Computed values

## Zn2Ba2ClF7 (space group P21/m)
DFT-HSE06 results
high-frequency dielectric constant: 2.49
index of refraction (n): 1.58
refractive index anisotropy (Δn): 0.035
below-gap reflectance: 0.050
electronic contribution to the polarizability: 15.0 Å³ per formula unit

## TiCa6O8 (space group Fm-3m)
DFT-r2SCAN results
high-frequency dielectric constant: 3.58
ionic dielectric constant ε_ion: 11.7
index of refraction (n): 1.89
refractive index anisotropy (Δn): 0.000
below-gap reflectance: 0.095
electronic contribution to the polarizability: 23.0 Å³ per formula unit